compound  system  functional  remark  log10(k$_{des}$/s⁻¹) for molecular desorption at 150 °C  log10(k$_{des}$/s⁻¹) for molecular desorption at 250 °C
monoclinic HfO$_2$(-111) chlorinated to 2.3 Cl/nm² at terminal sites and 6.9 Cl/nm² at bridging sites  tricarbonyl(2,3-dimethylbutadiene)ruthenium adsorbed, 1.31 nm² supercell  transition-state theory on ωB97M-V//r2SCAN+rVV10  not checked against measurements; includes the strain of a crowded layer  11.1  12.4